Computed values

Measurements on undoped BeTe (zinc blende, F-43m) find a band gap of 2.8 eV (300 K, indirect, optical reflection).
Task: estimate the mBEEF result for Ru_Be in beryllium telluride (F-43m) (1 in 27).
Answer: calculated widest gap near the Fermi level 0.627 eV and calculated gap between filled and empty levels 0.000 eV

Q: What does DFT (PBEsol) give for v_Au^{×} (site 4 of 5) in Pd3Au12In (P4/mmm) (32-atom cell, from the pure elements) (remark: doubtful)?
A: The formation energy is 1.04 eV.

Task: estimate the r2SCAN meta-GGA result for Se_As^{×} (site 3 of 3) in Sc6As5Se (C2/m) (36-atom cell).
Answer: density of states within about 0.4 eV of the Fermi level 0.251 states/eV per atom

Task: estimate the rMS-RPBEl result for RuSn2 (I4/mcm).
Answer: density of states within about 0.4 eV of the Fermi level 0.670 states/eV per atom

Q: What does SOGGA give for the (101) facet of TaNb2Si2 (P4/mbm) (12.3 Å film)?
A: The work function is 3.91 eV.

Q: What does DFT (PBEsol) give for the (001) facet of iron metagermanate clinopyroxene (5.0 Å film)?
A: The electron affinity is 4.48 eV.

Q: What does DFT (PBEsol) give for a neutral As vacancy (site 3 of 4) in Ga2AlPAs2 (C2) (48-atom cell)?
A: The calculated widest gap near the Fermi level is 0.395 eV and the calculated gap between filled and empty levels is 0.000 eV.

Task: estimate the PET-OMat-S (machine-learned potential) result for SrCa3Pt2Cu2Al8 (Cm).
Answer: volume 20.3 Å³ per atom

Q: What does SevenNet-l3i5 (machine-learned potential) give for Mo8Cr (I4/mmm)?
A: The formation energy is -0.01 eV per atom.

Q: What does PET-OMAD-S (machine-learned potential) give for LaRh4Ge2 (P42/mnm)?
A: The lowest optical phonon at the zone centre (negative if imaginary) is 68.08 cm⁻¹.

Q: What does r2SCAN meta-GGA give for Mo_Hf (13-fold site) in Hf3Cu (P4/mmm) (1 in 24)?
A: The density of states within about 0.4 eV of the Fermi level is 0.860 states/eV per atom.

Task: estimate the DFT (PBEsol) result for the (110) facet of LiInF3 (P-1) (8.8 Å film).
Answer: work function 5.21 eV

Task: estimate the r2SCAN meta-GGA result for the (11-20) surface of Al2B2P3As (P3m1) (8.8 Å film).
Answer: surface energy 0.34 J/m²

Task: estimate the r2SCAN meta-GGA result for SrCuInSeS2 (Cmc21).
Answer: mean electron effective mass 0.22 electron masses

Q: What does HSE06 hybrid DFT give for LaYAsSb (R3m)?
A: The density of states within about 0.2 eV of the Fermi level is 0.082 states/eV per atom.

Q: What does PET-OMAD-S (machine-learned potential) give for Sc6IrSb2 (P-62m)?
A: The shear modulus (Hill average) is 38.88 GPa, the Young's modulus (Hill average) is 100.2 GPa, the elastic constant C11 is 128.4 GPa, the elastic constant C12 is 61.85 GPa, the elastic constant C13 is 61.55 GPa and the elastic constant C33 is 94.62 GPa.